First-principles data

* cubic Laves phase TaCo2: WC average DOS within approximately ±0.2 eV of the Fermi level 1.449 states/eV per atom, DOS spin polarization near E_F -23.19 %, largest on-site spin moment 0.366 μ_B
* anatase (titanium dioxide), +2.25% shear strain between [001] and [100]: mBEEF calculated E_g 2.62 eV; vs experiment: unstrained TiO2 (anatase, I41/amd): band gap = 3.2 eV
* InAl7As8 [Pmm2]: PBEsol+D3(BJ) calculated E_g 1.23 eV
* A15 Nb3Pt [Pm-3n], -3% biaxial strain in the (110) plane, other dimensions held: r²SCAN average DOS within approximately ±0.2 eV of the Fermi level 1.148 states/eV per atom, strain energy E_s 50.49 meV/atom, mean in-plane normal stress in the tension-positive convention -16.97 GPa